DFT results

formula & symmetry & case & functional & remark & result \\
\hline
an O vacancy holding one H in amorphous In-Ga-Zn oxide (In:Ga:Zn = 2:3:1) & - & Fermi level at the conduction band minimum, against ½O2 and ½H2 & HSE06 (relaxed in HSE06) & a learned potential made the glass; not checked against measurements; some of its traps are shallow in r2SCAN, and may ionise in a larger cell & σ(E_f) over sites, q = -1 0.58 eV \\
OH adsorbed on hydroxylated α-Al2O3(0001), with 15.3 bridging OH per nm² & - & coverage 0.73 per nm², reacted: OH2 (with H from the surface, unbound) & ωB97M-V//r2SCAN+rVV10 & not checked against measurements; other products may be lower & E_ads for reactive adsorption from the gas phase (negative if exothermic) -0.83 eV \\
(benzene)(1,3-cyclohexadiene)ruthenium adsorbed on hydroxylated monoclinic HfO2(-111), with 2.3 terminal OH and 2.3 bridging OH per nm² & - & coverage 0.76 per nm², intact & r2SCAN+rVV10 & - & shortest bond length between an H atom of the adsorbate and an Hf atom of the surface 2.43 angstrom; largest change in Ru-C bond length on adsorption 0.021 angstrom \\
BaZnSi & P63/mmc, No. 194 & r2SCAN structure & r2SCAN + spin-orbit coupling + Boltzmann transport with a constant mean free path & not checked against measurements & transverse Lorentz-force magnetoresistance Δρ/ρ (mean over three axes, B × MFP = 100 T nm) 2.0 %; transverse Lorentz-force magnetoresistance Δρ/ρ (mean over three axes, B × MFP = 1000 T nm) 62 %; longitudinal orbital MR ratio [ρ(B) − ρ(0)]/ρ(0) at Bℓ = 100 T nm, three-axis mean 0.13 %; longitudinal orbital MR ratio [ρ(B) − ρ(0)]/ρ(0) at Bℓ = 1000 T nm, three-axis mean 3.8 % \\
amorphous InGaZnO4 (a-InGaZnO4) & - & O atom (neighbours Ga at 1.94 Å (which has 5 O), In at 2.28 Å (6 O), In at 2.33 Å (5 O), Zn at 2.34 Å (5 O), In at 2.43 Å (6 O)), defect-free, quenched sample 6 & r²SCAN & not checked against measurements; a learned potential made the glass & O 1s binding energy shift in the initial-state approximation, relative to the O mean in the pristine film 0.09 eV \\
Br-adsorbed Mo(110) (θ = 1.2 Br/nm², initially adsorbate-free surface) & - & 0.84 nm² cell & r2SCAN+rVV10 & from a provisional projection & average back-bond ICOHP to Mo before surface modification (bonds that stay intact, surface Mo that receives 1 added Br) -2.27 eV; mean ICOHP of the intact Mo–Mo back bonds after modification, for surface Mo bonded to 1 added Br -2.12 eV \\
α-cristobalite SiO2(101) slab with single (Q3) silanols at a coverage of 4.9 nm⁻² & - & adsorbed product of the step O-Hf(NEtMe)3* + N2H4 → O-Hf(NEtMe)2(NHNH2)* + HNEtMe (earlier: Hf(NEtMe)4 binds at O-H and loses NEtMe as HNEtMe), coverage 0.61 per nm² & r2SCAN on r2SCAN+rVV10 geometries & the product may have lower forms & ΔVL on adsorption with respect to the adsorbate-free substrate -0.67 eV \\
wz-GaN with Sc on 25% of all cation sites, ordered into alternate cation layers along c & - & stress-free, Ga36Sc12N48 cell, lowest unconstrained path found for polarization reversal in 48 formula units & r2SCAN+rVV10 & not checked against measurements & barrier height for polarization switching 94.1 meV per formula unit \\